BiZnO2F (space group P4mm), temp. 300 K / r2SCAN+rVV10 / lattice heat conductivity 4.5 W/(m K) / isotope-pure lattice thermal conductivity (LTC) 4.5 W/(m K) / lattice thermal conductivity including grain-boundary scattering (100 nm grains) 3.2 W/(m K) / lattice contribution to the thermal diffusivity 1.8 mm²/s / C_V per unit volume 2.46 MJ/(m³ K) / heat-capacity-weighted anharmonic phonon linewidth as a percentage of frequency 4.7
Hf2ZrN2 (space group R-3m) / r2SCAN / directionally averaged linear thermal expansion coefficient α_L at 1000 K 7.5 ppm/K / directionally averaged linear thermal expansion coefficient α_L at 1300 K 7.6 ppm/K